First-principles data

an O vacancy with added 2 H near the interface of amorphous HfO2 on monolayer WSe2, 2.0 Å into the amorphous HfO2 from interface 1 by HISS (remark: one site in one model; one charge is only metastable; the same calculation in HSE06 missed its lab check) → defect level (+2/+1) above the valence band edge of monolayer WSe2 2.64 eV, defect level (+1/0) above the valence band edge of monolayer WSe2 -0.23 eV